Calculated properties

compound, space group, case, method, remark, result
gaseous Si(OH)3(OEt), -, name: ethoxytrihydroxysilane, B2GP-PLYP-D3(BJ)//ωB97X-D3(BJ), not checked against measurements, ionization energy without geometry relaxation 10.78 eV; adiabatic ionization potential 9.76 eV
substrate-free 1L 1T-PtSe2 containing an intralayer C interstitial, -, -, rev-vdW-DF2, the same atoms are lower as another defect; not checked against measurements, formation energy when neutral (from graphite) 3.72 eV
solid Mn2(C8H19N2)2(NEt2)2 (C8H19N2 has SMILES CC[N-]C(C)(C)CN(C)C), -, "molecular crystal, SG P-1, 2 f.u./primitive cell", rev-vdW-DF2, "the crystal's bond lengths may be wrong, to judge by measurements", average Mn–N bond length 2.103 Å; mean bridged Mn-Mn distance 2.528 Å; shortest nonbonded H...H distance between molecules 2.07 Å; shortest C···H contact between neighbouring molecules 2.70 Å; shortest nonbonded C...C distance between molecules 3.62 Å
CoCl2(10-14), -, "reaction Co(C2H5)* + Cl* + C2H6(g) → Co(C2H5)2* + HCl(g) at a top Co atom (originally bonded to 5 Cl), 1.49 nm² surface cell", rev-vdW-DF2//r2SCAN+rVV10, not checked against measurements; another spin state is close in energy; its electronic state is in doubt, reaction energy of the ligand's uptake 1.59 eV
Ta, Im-3m, "Mn on Ta's site at the 1/2⟨111⟩ edge dislocation, Burgers vector 1/2⟨111⟩, line along ⟨112⟩, glide plane (110), one defect per 8.0 Å of line", GGA-PBEsol, -, "distance between Mn and its closest neighboring atom at the core 2.4 Å; net charge of Mn at the dislocation core from Löwdin population analysis 0.34 e; distance of the lowest-energy site from the dislocation core centre 1.3 Å; excess Voronoi volume of the lowest-energy site, evaluated in the undecorated dislocation core -3.2 %"
the reaction SiH2F2* → SiHF2* + H* on Si-terminated C49-TiSi2(021) (axes a < c < b), -, -, rev-vdW-DF2, this method missed its lab check, "activation energy from the adsorbed reactant 0.08 eV; apparent activation barrier, referenced to the gas-phase reactant -0.14 eV"
Ru(0001) with 1.0 Cl per nm² on its terrace, -, "etch step *RuO + *Cl → RuOCl(g) (the Ru is an adatom, and takes Cl from the terrace), 1.01 nm² cell", RPBE//r2SCAN+rVV10, not checked against measurements; a structure isn't fully relaxed; the open-shell product is less sure, "reaction energy including product desorption 3.88 eV; desorption energy of the product molecule 3.96 eV; product desorption energy, starting from its lowest-energy adsorption mode found 4.12 eV"
MgAl2O4 spinel, Fd-3m, Hf on Mg's site, r2SCAN with HSE06 band edges, -, ZPL (h⁺ capture at q = +1) 5.91 eV; Franck–Condon relaxation energy on hole trapping by the +1 charge state 1.61 eV; mean phonon energy ħω for hole capture at q = +1 72 meV; Huang–Rhys factor (lower bound) for hole capture in the +1 charge state 22.4; classical hole capture barrier (q = +1) 2.87 eV; photoluminescence linewidth at 300 K for recombination of a valence-band hole with the defect in charge state +1 0.85 eV
elementary step CH3C(CH)O* + * → CH3CCH* + O* on Mo(110), -, -, rev-vdW-DF2, this method missed its lab check, activation energy from the adsorbed reactant 0.11 eV
gas-phase dissociative electron attachment e⁻ + GaMe2(NiPr2) → GaMe(NiPr2)⁻ + CH3, -, -, PBE0-D3(BJ)//ωB97X-D3(BJ), not checked against measurements, thermochemical threshold at 0 K 2.00 eV
wurtzite Al0.75Sc0.25N with Ca on 4.17% of the cation sites and O on 4.17% of the anion sites, -, "stress-free, one quasi-random Al34Sc12Ca2N46O2 cell", DFT-LDA, not checked against measurements, a 3.229 Å; c 4.946 Å
corundum (Al2O3), -, "defect pair of a H interstitial and a H interstitial, charge 0, Ci symmetry, atom: one of the defect's two H, with 1 H as neighbours", r²SCAN, -, Einstein frequency along the stiffest axis (all other atoms fixed) 3443 cm⁻¹; second-highest vibrational wavenumber from the single-atom partial Hessian (all other atoms frozen) 1231 cm⁻¹; single-atom vibrational frequency in the softest direction with all other atoms frozen 792 cm⁻¹
wurtzite ZnO alloyed with Be at 25% of the cation sites, -, "(0001) layer biaxially strained by +3%, one Zn36Be12O48 quasirandom cell, no configurational averaging", r2SCAN+rVV10, not checked against measurements, thickness-mode electromechanical coupling coefficient kt² 14.6 %
wurtzite ZnO alloyed with Ca at 25% of the cation sites, -, "(0001)-oriented film at -3% biaxial strain, single Zn36Ca12O48 special quasirandom structure, monodomain", GGA-PBEsol, not checked against measurements, elastic modulus C11 165 GPa; elastic modulus C12 111 GPa; elastic modulus C13 102 GPa; elastic modulus C33 188 GPa; elastic modulus C44 22 GPa
the aqueous cleavage of the Hf-O bond of HfF3-OSi(OH)3 (a cluster model of a silicate of Hf) by acid hydrolysis with H3O⁺, -, "3 further explicit waters, etchant at 1 mol/L, hydrolysis", LC-ωPBE-D3(BJ)/SMD//B3LYP-D4, "this method missed its lab check; includes the metal's uptake of water; the metal may hold too few waters; forms with a further bridge, which can be much lower, were left out", ΔG(separated reactants → reactant complex) at 25 °C -49.0 kJ/mol; G(TS) − ΣG(isolated reactants) for Hf–O bond cleavage at 25 °C -17.8 kJ/mol; G(product complex) − G(separated reactants) at 25 °C -56.5 kJ/mol
SiO2 on Si(001) (model 3), -, "O atom (bonded to 2 Si at 1.61 to 1.68 Å with an angle of 131°; 3.1 Å from the defect's centre; 1.5 Å into the amorphous SiO2 from the interface) at a Si dangling bond (backed by three Si, a centre of the Pb family) (charge -1; 0.7 Å into the Si from the interface) in a stack", PBEsol ΔSCF on HSE06 geometries, atoms' shifts narrowly missed their lab check; one small model of the interface, ΔEB(O 1s) referenced to the average line position inside the a-SiO2 layer without the defect -1.44 eV; initial-state contribution to the O 1s core-level shift relative to the mean line position inside defect-free amorphous SiO2 -0.56 eV; final-state shift ΔEFS(O 1s) vs. the mean line inside a-SiO2 without the defect -0.88 eV
one Sb atom on free-standing monolayer 1H-WSe2 with two neighbouring Se vacancies in the upper face, -, -, RPBE on r2SCAN+rVV10 geometries, not checked against measurements, "Ea for penetration of the sheet from above, from the landing site 5.58 eV; out-of-plane diffusion barrier across the sheet from the bottom side, from the landing site 3.08 eV"
amorphous 4:2:3 indium-gallium-zinc oxide, -, "O atom (bonded to 2 In and 2 Zn; 3.78 Å from the defect) at interstitial H (charge -1; as a hydroxyl; nearest metals Zn at 2.3 Å, Ga at 2.3 Å, Zn at 2.6 Å, Zn at 2.7 Å and In at 2.7 Å)", r²SCAN, "not checked against measurements; a learned potential made the glass; metals trap two of the electrons, and in HSE06 such forms are almost never as stable as charge +1; without the cell's charged background, about 0.2 eV higher per unit of positive charge; with the core hole its sign may differ", "initial-state O 1s core-level shift (CLS) from the mean O binding energy in the defect-free film -0.08 eV; O 1s BE shift (initial state only, same atom, defective minus pristine) -0.23 eV"
trifluoroacetylacetone (enol) adsorbed on α-quartz SiO2(0001) with 9.7 geminal silanols per nm², -, "coverage 0.70 per nm², intact", RPBE-D3//r2SCAN+rVV10, the same calculation in r2SCAN+rVV10 missed its lab check, "E_slab+ads − E_slab − E_ads,free -0.42 eV"
gaseous ZnMe2(NH3), -, -, PBE0-D3(BJ), -, total dipole moment 3.78 D; E_HOMO -6.46 eV; calculated ΔE_HOMO-LUMO 5.79 eV; ZPE 281.5 kJ/mol; entropy at 298 K and standard pressure 401 J/(mol K); harmonic frequency of the strongest IR band 1109 cm⁻¹
amorphous 1:2:1 indium-gallium-zinc oxide, -, "O atom (bonded to 3 Ga; 2.90 Å from the defect) at an O vacancy (charge +2; the missing O was bonded to 3 Ga; nearest metals Ga at 2.5 Å, Ga at 2.6 Å, Ga at 2.8 Å, Zn at 3.5 Å and Ga at 3.6 Å)", HSE06 on r2SCAN geometries, such values missed their lab check; a learned potential made the glass; includes a lasting rearrangement of the glass, oxygen-17 quadrupolar coupling C_Q 5.44 MHz
Ir(211) with adsorbed CHC(O)O, -, -, rev-vdW-DF2, -, closest C(ads)–Ir(surf) contact 2.05 Å; closest O(ads)–Ir(surf) contact 2.09 Å; C-H bond length of the adsorbed species 1.10 Å; internal C-C bond length of the adsorbate 1.49 Å; longest intra-adsorbate C-O bond length 1.30 Å
oxygen replacing one host atom in the outermost plane of the platinum (111) surface, -, O does not stay on-site when relaxed, BEEF-vdW on rescaled rev-vdW-DF2 geometries, "the same calculation in rev-vdW-DF2 missed its lab check on pure metals; metastable, as the impurity lies lower away from the site", "energy to replace one platinum atom with oxygen, using gaseous H2O minus H2 as the source and solid platinum as the sink 2.07 eV; segregation energy relative to the equivalent site 4.6 Å below the surface (negative if this site is favored) -1.38 eV"
P63mc ZnO containing 2.6×10²¹ cm⁻³ of Se_O substitutional defects (6.25% of O sites), -, "periodic neutral impurities, r2SCAN lattice of the undoped host, spin-orbit coupling neglected", TASK on r2SCAN geometries, not checked against measurements, "electron–dopant coupling strength (RMS matrix element × cell volume, Δk = 0.60 Å⁻¹, 1.05 eV from the CB edge) 57 eV Å³"
4-atom Cu cluster on bare bixbyite In2O3(111), -, "most stable configuration found, no reaction with the surface", rev-vdW-DF2, the same calculation in r2SCAN+rVV10 missed its lab check, "binding energy per atom relative to isolated adatoms (positive = bound) 0.08 eV; energy cost of splitting off one atom as an isolated adatom 0.40 eV; energy per metal atom referenced to the bulk phase of the metal 0.83 eV; per-atom atomization energy of the supported cluster, to free atoms and the bare surface 2.77 eV"
4-formula-unit perovskite SrTiO3 cell containing 1 La and 1 Na in place of Sr atoms, -, "lowest-energy config. found, stress σ = 0, s.g. P1", GGA-PBEsol, not checked against measurements, "lowest optical phonon frequency at q = 0 (20-atom cell, no non-analytic correction) 34 cm⁻¹; highest Γ-point optical phonon frequency (20-atom cell, without LO-TO splitting) 818 cm⁻¹"
AlMe3 adsorbed on β-Si3N4(0001) with 6.0 NH2 and 6.0 NH per nm², -, "adsorbed as the whole molecule, 0.67 per square nanometre", RPA@PBEsol//r2SCAN+rVV10, "not checked against measurements; counts from the monomer, though the vapour can be largely dimers", "E_slab+ads − E_slab − E_ads,free -1.27 eV"
bare W(110) surface, -, "reaction Mo(CO)6 → Mo(CO)5* + CO* at a full inhibitor layer of trichloro(propyl)silane (bound by Si(nPr)Cl3 → SiC3H7* + 3 Cl*; 1.3 per nm²), less one molecule per cell,, 1.48 nm² supercell, gas pressure 10 Pa", transition-state theory on optB88-vdW//r2SCAN+rVV10, "not checked against measurements; from a constrained structure, not a true saddle; with estimated vibrations", "log10 of the net rate per site in s⁻¹ at 150 °C, ignoring competing reactions 4.1; log10 of the net rate per site in s⁻¹ at 250 °C, ignoring competing reactions 3.8; log10 of the net rate per site in s⁻¹ at 350 °C, ignoring competing reactions 3.3"
anatase polymorph of TiO2 with 1 Dy and 1 Ta incorporated substitutionally at Ti sites for every 8 formula units, -, "relaxed to zero stress, lowest-energy configuration sampled", DFT-LDA, the same calculation in r2SCAN+rVV10 missed its lab check; these methods wrongly put other TiO2 phases below rutile, relative energy (rutile = 0) -42.9 meV per formula unit
the (31-44) twin boundary in hcp Zr, -, -, r2SCAN + Landauer transport, this method missed its lab check; a lower structure may exist; may depend on the cell's size, area-normalized resistance 2.82 fΩ m²; mean electron reflection probability 59.2 %; Landauer conductance per unit cross-sectional area 0.2101 ×10¹⁵ S/m²
4H-SiC, -, "carbon monovacancy (V_C), 4H polytype, C(h) site, q = +2, no phonon-carrier scattering, directionally averaged", PBEsol (partly with r2SCAN force constants) + T-matrix and Boltzmann transport, "the same calculation in r2SCAN missed its lab check on dopants that give free carriers; the defect's scattering is probably a little low; from a small supercell, whose images affect the defect strongly; a lower structure may have been missed; this charge state may not be the stable one", number density of defects degrading the 300 K lattice thermal conductivity by 10% 2.4e+18 per cm³; number density of defects degrading the 300 K lattice thermal conductivity by 50% 5.1e+19 per cm³
F-terminated Si(100)-(2×1) (one F per dimer atom), -, "surface Si atom (bonded to 3 Si, and to C of the adsorbate; 1.5 Å below the adsorbate-free surface's top heavy atom) beside reacted GaEt3 (split into C4H10FGa (with F from the slab, with no bond to the surface) and C2H5 (on Si)), adsorbate coverage of 0.85 per nm²", PBEsol ΔSCF on r2SCAN+rVV10 geometries, "its lab check passed, but had no case like this; other products may be lower", "Si 2p3/2 core-level binding energy (CLBE, from the surface's pre-adsorption vacuum level, aligned to one measured peak) 105.71 eV; Si 2p3/2 binding energy shift relative to the substrate peak 0.08 eV"